First-principles data

formula & symmetry & case & method & result \\
\hline
B2 PdIn & - & uniaxial strain ε = -1.6% along [110] & mBEEF & density of states within about 0.2 eV of the Fermi energy 0.305 states/eV per atom; average electron speed at the Fermi level 11.27 10⁵ m/s; energy difference ΔE with respect to the unstrained lattice 1.220 meV per atom; uniaxial tensile stress (negative in compression) -1.665 GPa \\
α-Ti & No. 194 & +2% [0001] uniaxial strain, lateral dimensions fixed & HSE06 & density of states within about 0.2 eV of the Fermi energy 0.579 states/eV per atom; average electron speed at the Fermi level 4.116 10⁵ m/s; energy difference ΔE with respect to the unstrained lattice 5.305 meV per atom; uniaxial tensile stress (negative in compression) 4.884 GPa \\
HfZr$_2$ & No. 191 & -1.5% (0001) biaxial strain & TM & density of states within about 0.2 eV of the Fermi energy 0.706 states/eV per atom; average electron speed at the Fermi level 3.971 10⁵ m/s; energy difference ΔE with respect to the unstrained lattice 8.220 meV per atom; average in-plane normal stress (+ tensile, − compressive) -3.944 GPa \\
YMn2Ga2C & P4/mmm & - & r²SCAN+rVV10 & density of states within about 0.2 eV of the Fermi energy 0.356 states/eV per atom; spin polarisation of the electronic states near the Fermi level 37.05 %; highest spin moment of any atom 2.704 μB \\